First-principles data

At the DFT-r2SCAN level, an Al atom occupying a Si lattice site (Al_{Si}) in Ba3Ge2Si2 (No. 71) (1 in 10) (remark: doubtful: the cells may differ in a second way, such as a distortion that only some of them made, so their differences needn't come from the stated change) shows a substitution energy of -0.20 eV.

According to MACE-MPA-0 (machine-learned potential), a Cd atom occupying a Bi lattice site (Cd_{Bi}) in LaCu2BiO2Se2 (No. 99) (1 in 4) has a substitution energy of 0.23 eV.

At the PET-MAD-S 1.6 (machine-learned potential) level, a Mg atom occupying an In lattice site (Mg_{In}) (next to 3 P and 1 Sb) in In2GaP2Sb (No. 8) (1 in 12) shows a substitution energy of -0.43 eV.

According to DFT-r2SCAN, Mo substituting for Bi in Bi2CuO4 (P4/ncc) (1 in 8) (remark: not the ground state; doubtful) has a substitution energy of -0.07 eV.